Simulation summary

| Crystal | Symmetry | Functional | Result |
|---|---|---|---|
| CsNaGe₂Cl₆ | C2/c | r2SCAN+rVV10 | occupied Cl 3p band center relative to the valence band maximum -2.21 eV |
| Ni₂Pd₂SnSi | P4mm | r2SCAN | bulk modulus B 164 GPa |